First-principles data

Compound  Space group  Functional  Computed E_gap (HOMO-LUMO) [eV]
Ga₅InPSb₅  #25  PBEsol  0.000